Computed values

monoclinic AuPd2Ba2 (No. 12) | r²SCAN | N(EF) including spin-orbit coupling: 0.30 per eV per atom